Calculated properties

| crystal | space group | system | theory | result |
|---|---|---|---|---|
| WMo3Te8 | Pmm2 | +2% (010) biaxial strain | rVV10 | maximum first-shell bond length around molybdenum 2.784 Å; lattice strain perpendicular to the (010) planes -1.099 % |
| NbMo2WSe8 | Pmm2 | +0.75% (010) biaxial strain | r²SCAN+D3(BJ) | maximum first-shell bond length around molybdenum 2.546 Å; lattice strain perpendicular to the (010) planes -0.339 % |
| Nb2Mo3 | C2/m | +2% strain applied along the [100] axis | r²SCAN | maximum first-shell bond length around molybdenum 2.841 Å; mean ε_trans -0.708 % |
| WMoO6 | Cmm2 | at a pressure of 9 GPa | GGA-PBE | maximum first-shell bond length around molybdenum 1.788 Å; relative volume change -5.629 % |
| WMoSiN | Pmm2 | +3% strain applied along the [010] axis | GGA-PBE | maximum first-shell bond length around molybdenum 2.191 Å; mean ε_trans -0.782 % |
| NbMoAl4 | F222 | at a pressure of 5 GPa | GGA-PBE | maximum first-shell bond length around molybdenum 2.849 Å; relative volume change -3.523 % |
| WMo | Ama2 | +2.4% biaxial strain in the (010) plane | GGA-PBEsol | maximum first-shell bond length around molybdenum 3.144 Å; lattice strain perpendicular to the (010) planes -2.174 % |
| Nb3MoRu4 | Pmmm | at 20 GPa | r²SCAN | maximum first-shell bond length around molybdenum 2.923 Å; relative volume change -6.842 % |